DFT (r2SCAN) gives ordered InP0.5As0.5 [I-42d] (remark: doubtful: it includes the strain energy of another functional's geometry) a heat of formation of -0.38 eV per atom.